Calculated properties

compound  symmetry  functional  calculated bandgap [eV]
Nb2PbBaN2O4  I4mm, no. 107  r2SCAN meta-GGA  1.59